Simulation summary

PBEsol ΔSCF on r2SCAN geometries predicts that the Ni_i-Se_Si associate in diamond cubic silicon (No. 227) (charge 0, atom: Se with 4 Si at 2.48 to 2.65 Å, part of the defect) (remark: such values missed their lab check, which had only other elements; one k-point can split like atoms by about 0.3 eV; less sure, as charge may have moved towards the hole) has a Se 3d XPS chemical shift vs. Se on the Si site (q = 0) of -0.07 eV.
hybrid DFT (HSE06) gives interstitial Cu near the interface of amorphous SiO2 on amorphous InGaZnO4 (0.2 Å into the amorphous InGaZnO4 from interface 2, bonded to 4 O at charge +3, bonded to 2 O at charge +1) (remark: one site in one model; shallow levels aren't counted) a q(E_F = E_VBM), a-InGaZnO4 of 2 e and a most stable charge state when E_F lies at the CBM of a-InGaZnO4 of 1 e.